First-principles data

Crystal, System, Method, Remark, Energy change on adsorption of the intact molecule (negative if bound) [eV]
"methylated amorphous SiO2 (a model of SiOCH), with 2.8 Si-CH3 and 1.4 OH per nm²", "dichlorobis(cyclopentadienyl)hafnium adsorbed, 1.45 nm² cell", ωB97M-V//r2SCAN+rVV10, not checked against measurements; one patch of a glass that a learned potential made; the slab may have a lower form, -0.97
clean ruthenium (0001) surface, "(1-ethyl-1,4-cyclohexadiene)(ethylbenzene)ruthenium adsorbed on a full inhibitor layer of 3-hexyne (bound by hexyne → C6H9* + ½ H2; 3.2 per nm²), less one molecule per cell,, cell footprint 1.57 nm²", optB88-vdW//r2SCAN+rVV10, not checked against measurements, -0.86